Calculated properties

We ran evGW0@r²SCAN on chalcopyrite BeSiAs2 (I-42d) and found that its calculated band gap is 1.70 eV.

We ran BEEF-vdW on W2IrRh (P4/mmm) and found that its calculated band gap is 0.00 eV.

When MgSnCu4 (F-43m) is calculated with WC, the calculated band gap is 0.00 eV.

We ran HISS on RuNiCu (P4mm) (on the lattice of CoNiCu) and found that its calculated band gap is 0.00 eV.

When ordered AlAs0.5Sb0.5 (Pmm2) (at the lattice parameters of Ga2AsSb) is calculated with optB86b-vdW, the calculated band gap is 0.62 eV.

When InGa2Al2N5 (R3m) is calculated with GW (G0W0@HSE06), the calculated band gap is 2.45 eV.

We ran DD-RSH-CAM on chalcopyrite ZnSiN2 (at 4.5 GPa) and found that its calculated band gap is 5.38 eV.

We ran r²SCAN on CoCu2Ag2 (P3m1) (at 16 GPa) and found that its calculated band gap is 0.00 eV.

When NiAs-type BeSe is calculated with HSE, the calculated band gap is 1.10 eV. In the lab, BeSe (adamantine, F-43m) shows a band gap of 4.3 eV (300 K).

We ran HSE on Lu2O3 (Pbcn) and found that its calculated band gap is 5.85 eV. In experiments on Lu2O3 (cubic, Ia-3), the band gap is 5.8 eV.

We ran HSE on ordered Cd0.4Zn0.6Te (I-4m2) (shear strain of +1.2% between the [100] and [001] directions) and found that its calculated band gap is 1.78 eV. Experimentally, Cd0.4Zn0.6Te (alloy, zincblende, F-43m) has an optical gap of 1.7 eV (film, direct, thermally evaporated, annealed at 400 C in Ar, UV-VIS-NIR spectroscopy).

When CdHg3TeSe3 (Cm) is calculated with LDA+U, the calculated band gap is 0.00 eV.

When LuTi2TaO8 (I-4m2) is calculated with DD-r²SCANH, the calculated band gap is 5.02 eV.

We ran HISS+SOC on TiMoWAl (P4mm) and found that its calculated band gap is 0.00 eV.

When Hf3Sc3Ru4Ga2 (I4/mmm) is calculated with HSE12s, the calculated band gap is 0.00 eV.

When ordered HgS0.8Se0.2 (Imm2) is calculated with HSE, the calculated band gap is 0.19 eV.

When ordered Si0.5Ge0.5 (Pmma) (+4.5% equibiaxial strain in (010)) is calculated with revM11 (remark: doubtful: the step to a band edge, which was taken from another method's bands, may not hold here), the calculated band gap is 3.86 eV. Experimentally, Si0.5Ge0.5 (alloy, amorphous) has an optical gap of 1.43 eV (film, hydrogenated a-Si,Ge:H, about 50 at.% Ge, magnetron sputtered, Tauc plot).

We ran r²SCAN on LiBeP (P-6m2) and found that its calculated band gap is 0.00 eV.

When Ba2HfTaO6 (Fm-3m) is calculated with HSE, the calculated band gap is 0.00 eV.

When LuTaO4 (P2/c) (uniaxial strain ∥ [010]: +0.8%) is calculated with DD-RSH-CAM (remark: doubtful: the step to a band edge, which was taken from another method's bands, may not hold here), the calculated band gap is 7.27 eV.

When HfZr2SiC4 (P3m1) (+1.5% equibiaxial strain in (11-20)) is calculated with WC, the calculated band gap is 0.53 eV.

We ran SCAN0 on LaInTe2 (R3m) (uniaxial strain ∥ [11-20]: -2%) and found that its calculated band gap is 1.61 eV.

We ran HSE on ScNbIn (I4mm) and found that its calculated band gap is 0.00 eV.

When CsRbLa2O4 (P-6m2) is calculated with HSE, the calculated band gap is 4.45 eV.